Formula & System & Theory & Remark & log10 of the reactive sticking probability at 300 °C, assuming no blocking by the layer \\
\hline
HCOOH(ads) → COOH(ads) + H(ads) on Mo(321) at a C$_6$H$_6$ precoverage of 1.2 nm⁻² & 1.67 nm² of surface per periodic cell & harmonic transition-state theory on optB88-vdW//rev-vdW-DF2 & the same calculation in rev-vdW-DF2 missed its lab check on clean surfaces' barriers; any barrier to entering the layer is left out & 0.0 \\
CH$_3$CH(CH$_3$)OH* → CH$_3$CH(CH$_3$)O* + H* on ethylbenzene-precovered Ru(0001) (1.3 molecules/nm²) & 1.59 nm² cell, PhEt: ethylbenzene & harmonic transition-state theory on r²SCAN+rVV10//rev-vdW-DF2 & the same calculation in rev-vdW-DF2 missed its lab check on clean surfaces' barriers; any barrier to entering the layer is left out; may be too fast, as any rise to the separated fragments isn't counted & -0.1 \\
reaction Rh(cod)(Cp)* → Rh(cyclo[CCH2CH2CHCHCH2CH2CH])(Cp)* + H* on Rh(211) precovered with 7.9 O per nm² & 1.78 nm² cell, cod: 1,5-cyclooctadiene & harmonic transition-state theory on RPBE//rev-vdW-DF2 & the barrier may be too high, as the path starts above the reactants' lowest state; the layer rearranges into a higher form than its reference, and a lower one may exist; may be too fast, as any rise to the separated fragments isn't counted & -33.0 \\
reaction Ir(CH2CHCHCH2)(Cp)* → Ir(CH2CHCCH2)(Cp)* + H* on Ir(111) precovered with 1.9 (Cp) per nm² & 1.61 nm² of surface per periodic cell & harmonic transition-state theory on r²SCAN+rVV10//rev-vdW-DF2 & the same calculation in rev-vdW-DF2 missed its lab check on clean surfaces' barriers; the layer has a lower arrangement that the search missed; any barrier to entering the layer is left out; may be too fast, as any rise to the separated fragments isn't counted & 0.0 \\